First-principles data

4H-silicon carbide in P6₃mc, pair made of Cl on the C site and interstitial C, on the hexagonal site of C, net spin 0 μB at charge +1 and 1 μB at charge 0, in a metastable form at charge +1 by DFT-HSE06 (remark: it has rearranged away from the named sites; such values missed their lab check) => ΔE_rel at q = +1, initial geometry q = 0 0.49 eV, Huang–Rhys factor for lattice relaxation after the charge-state change 0 → +1, evaluated in charge state +1 7.6, effective phonon frequency ħΩ for charge state +1 in the +1/0 configuration coordinate diagram 59 meV, ΔE_rel at q = 0, initial geometry q = +1 0.47 eV, Huang–Rhys factor for lattice relaxation after the charge-state change +1 → 0, evaluated in charge state 0 7.1, effective phonon frequency ħΩ for charge state 0 in the +1/0 configuration coordinate diagram 60 meV
sapphire (aluminum oxide), C on the O site, net spin 0 μB at charge +6 and 1 μB at charge +5, in a metastable form at charge +5 by DD-r2SCAN (remark: it has rearranged away from the named sites; one charge is never the lowest (negative U); the same atoms are lower as another defect; an unsure charge correction; such values missed their lab check) => ΔE_rel at q = +6, initial geometry q = +5 1.88 eV, Huang–Rhys factor for lattice relaxation after the charge-state change +5 → +6, evaluated in charge state +6 43, effective phonon frequency ħΩ for charge state +6 in the +6/+5 configuration coordinate diagram 38 meV, ΔE_rel at q = +5, initial geometry q = +6 2.04 eV, Huang–Rhys factor for lattice relaxation after the charge-state change +6 → +5, evaluated in charge state +5 43, effective phonon frequency ħΩ for charge state +5 in the +6/+5 configuration coordinate diagram 42 meV
diamond cubic Si in Fd-3m, Ge on Si's site next to N on Si's site, net spin 0 μB at charge +1 and 1 μB at charge 0 by DD-r2SCAN (remark: such values missed their lab check) => ΔE_rel at q = +1, initial geometry q = 0 0.22 eV, Huang–Rhys factor for lattice relaxation after the charge-state change 0 → +1, evaluated in charge state +1 15, effective phonon frequency ħΩ for charge state +1 in the +1/0 configuration coordinate diagram 15 meV, ΔE_rel at q = 0, initial geometry q = +1 0.45 eV, Huang–Rhys factor for lattice relaxation after the charge-state change +1 → 0, evaluated in charge state 0 24, effective phonon frequency ħΩ for charge state 0 in the +1/0 configuration coordinate diagram 19 meV
monoclinic zirconium dioxide in P2₁/c, C on the O site, on the O site with 3 Zr neighbours at a mean 2.09 Å, net spin 0 μB at charge +6 and 1 μB at charge +5 by HISS (remark: it has rearranged away from the named sites; one charge is never the lowest (negative U); an unsure charge correction; such values missed their lab check) => ΔE_rel at q = +6, initial geometry q = +5 2.32 eV, Huang–Rhys factor for lattice relaxation after the charge-state change +5 → +6, evaluated in charge state +6 43, effective phonon frequency ħΩ for charge state +6 in the +6/+5 configuration coordinate diagram 52 meV, ΔE_rel at q = +5, initial geometry q = +6 1.69 eV, Huang–Rhys factor for lattice relaxation after the charge-state change +6 → +5, evaluated in charge state +5 29, effective phonon frequency ħΩ for charge state +5 in the +6/+5 configuration coordinate diagram 55 meV
wurtzite aluminum nitride in P6₃mc, W on the Al site, net spin 4 μB at charge -1 and 5 μB at charge -2 by DFT-r2SCAN (remark: such values missed their lab check) => ΔE_rel at q = -1, initial geometry q = -2 1.04 eV, Huang–Rhys factor for lattice relaxation after the charge-state change -2 → -1, evaluated in charge state -1 45, effective phonon frequency ħΩ for charge state -1 in the -1/-2 configuration coordinate diagram 19 meV, ΔE_rel at q = -2, initial geometry q = -1 0.90 eV, Huang–Rhys factor for lattice relaxation after the charge-state change -1 → -2, evaluated in charge state -2 38, effective phonon frequency ħΩ for charge state -2 in the -1/-2 configuration coordinate diagram 19 meV
α-gallium nitride, pair made of F on the N site and Ge on the Ga site, net spin 0 μB at charge +3 and 1 μB at charge +2 by HISS (remark: one charge is never the lowest (negative U); the pair isn't bound at some charges; such values missed their lab check) => ΔE_rel at q = +3, initial geometry q = +2 1.57 eV
baddeleyite-type hafnia, pair made of Ti on the Hf site and an interstitial Li atom, net spin 1 μB at charge 0 and 2 μB at charge -1 by DD-r2SCAN (remark: such values missed their lab check) => ΔE_rel at q = 0, initial geometry q = -1 0.98 eV, Huang–Rhys factor for lattice relaxation after the charge-state change -1 → 0, evaluated in charge state 0 17, effective phonon frequency ħΩ for charge state 0 in the 0/-1 configuration coordinate diagram 50 meV, ΔE_rel at q = -1, initial geometry q = 0 0.95 eV, Huang–Rhys factor for lattice relaxation after the charge-state change 0 → -1, evaluated in charge state -1 18, effective phonon frequency ħΩ for charge state -1 in the 0/-1 configuration coordinate diagram 46 meV